Simulation summary

Calculations on In2Sc6CN (P4/mmm, No. 123) with r2SCAN meta-GGA yield an E_form of -1.08 eV per atom.
With r2SCAN+D3(BJ), we obtain for Lu5Se4O (I4/mmm, No. 139) an E_form of -1.95 eV per atom.
Calculations on NiAuS2 (P2/c, No. 13) with DFT-LDA (remark: doubtful: it includes the strain energy of another functional's geometry) yield an E_form of -0.32 eV per atom.
Calculations on NbHf2Te6 (P-31m, No. 162) (P-31m order with 33% unlike pairs) with PET-OMat-S (machine-learned potential) (remark: doubtful: it includes the strain energy of another functional's geometry) yield an E_form of -0.67 eV per atom.
Calculations on YInF6 (R-3) with DFT (PBEsol) yield an E_form of -3.31 eV per atom.
Calculations on CsBiS2 (R3m) with HSE06 hybrid DFT yield an E_form of -0.76 eV per atom.
With r2SCAN meta-GGA, we obtain for Co6PdNi5 (Immm) an E_form of 0.00 eV per atom.
With PET-OMAD-S (machine-learned potential), we obtain for Al3In4As4Sb3 (R3m, No. 160) an E_form of -0.17 eV per atom.
With r2SCAN meta-GGA, we obtain for AlCo2Zr (Pm-3m, No. 221) (remark: doubtful) an E_form of -0.39 eV per atom.
With HSE06 hybrid DFT, we obtain for MnAs2Se2 (P-3m1, No. 164) (remark: doubtful: it includes the strain energy of another functional's geometry) an E_form of 0.03 eV per atom.
With SCAN, we obtain for Ir2Cd2RbKCl12 (C2, No. 5) (remark: doubtful: it includes the strain energy of another functional's geometry) an E_form of -1.24 eV per atom.
Calculations on TaMoNiAl9 (R3) with r2SCAN meta-GGA yield an E_form of -0.23 eV per atom.
Calculations on Sn5Ge2C3 (R3m) with rSCAN (remark: doubtful: it includes the strain energy of another functional's geometry) yield an E_form of 0.60 eV per atom.
Calculations on AlNiCoTa (F-43m, No. 216) with DFT-LDA yield an E_form of -0.48 eV per atom.
Measurements on LaSi2 (I41/amd) find a formation enthalpy of -44.4 kcal/mol (298 K). With DFT (PBEsol), we obtain for α-ThSi2-type LaSi2 (I41/amd) an E_form of -0.73 eV per atom.
With r2SCAN meta-GGA, we obtain for Rh3Ti5 (Im-3m, No. 229) an E_form of -0.65 eV per atom.
With DFT (PBEsol), we obtain for TaTiO4 (C2/m, No. 12) (remark: doubtful) an E_form of -2.92 eV per atom.
Calculations on Ti13Ba2O22 (Cmce, No. 64) with DFT-LDA (remark: doubtful: it includes the strain energy of another functional's geometry) yield an E_form of -3.39 eV per atom.
Calculations on SnSc3O2 (P6_3/mmc, No. 194) with SevenNet-l3i5 (machine-learned potential) yield an E_form of -2.03 eV per atom.
Calculations on La4PTe3 (R-3m, No. 166) with DFT-LDA (remark: doubtful: it includes the strain energy of another functional's geometry) yield an E_form of -1.61 eV per atom.
Calculations on Sn2Ta2S7Se (P3m1, No. 156) with TM (remark: doubtful: it includes the strain energy of another functional's geometry) yield an E_form of -0.77 eV per atom.
With AM05, we obtain for PtCo6Rh (P-6m2, No. 187) (remark: doubtful: it includes the strain energy of another functional's geometry) an E_form of -0.01 eV per atom.
With optB88-vdW, we obtain for SnGeTe3 (P-31m, No. 162) an E_form of -0.15 eV per atom.
Calculations on Li5K7Sb4O16 (P2, No. 3) with SevenNet-0 (machine-learned potential) yield an E_form of -1.64 eV per atom.